According to r²SCAN, YMn2Ga2C (space group P4/mmm, tetragonal) (-2% uniaxial strain parallel to [100]) has a net moment of 0.88 μB per atom.
According to HSE, ordered MnS0.75Se0.25 (space group Cm, monoclinic) (constrained to the Cd4S3Se lattice) has a net moment of 2.50 μB per atom.
At the HSE level, VZr2S3Se3 (space group P3m1, trigonal) shows a net moment of 0.11 μB per atom.
At the r²SCAN level, Sc4ZrTi3In4 (space group C2/m, monoclinic) shows a net moment of 0.66 μB per atom.
At the r2SCAN+rVV10 level, Rb2CrF5 (space group P4/mmm, tetragonal) ((001)-plane biaxial strain: +4.5%, cell clamped out of plane) shows a net moment of 0.00 μB per atom.
At the GGA-PBEsol level, CaMn2As2 (space group P-3m1, trigonal) ((0001)-plane biaxial strain: +3%, cell clamped out of plane) (remark: not the ground state) shows a net moment of 1.00 μB per atom.
According to LDA, FeRhCoSi (space group F-43m, cubic) (-1% uniaxial strain parallel to [001]) has a net moment of 1.13 μB per atom.
At the HSE level, chromium(III) nitride (space group P-6m2, hexagonal) (constrained to the MoN lattice) shows a net moment of 0.50 μB per atom.
At the PBEsol+SOC level, Na2MnSnCl6 (space group R3, rhombohedral) (constrained to the Na2MnSnBr6 lattice) shows a net moment of 0.50 μB per atom.
At the r²SCAN level, Pb2CrO4 (space group I4/mmm) (on the lattice of Ba2CrO4) shows a net moment of 0.29 μB per atom.
According to LDA, MgScIrNi (space group F-43m, cubic) (constrained to the MgScIrRh lattice) has a net moment of 0.00 μB per atom.
According to r²SCAN, SrCu3O4 (space group Cmmm, orthorhombic) (-0.5% uniaxial strain parallel to [010]) has a net moment of 0.12 μB per atom.
At the LDA level, VN2F4 (space group P-1, triclinic) shows a net moment of 0.14 μB per atom.
According to HSE, Sr4ZnCuO6 (space group C2/m, monoclinic) has a net moment of 0.08 μB per atom.
According to HSE, Ba2MnCo3Sb4 (space group C222, orthorhombic) has a net moment of 0.90 μB per atom.
As measured, unstrained Mn3ZnC (perovskite, Pm-3m) has a saturation moment per atom of 0.6 μB. According to BLYP, Mn3ZnC (space group Pm-3m, cubic) ((110)-plane biaxial strain: +2.4%, cell clamped out of plane) has a net moment of 1.44 μB per atom.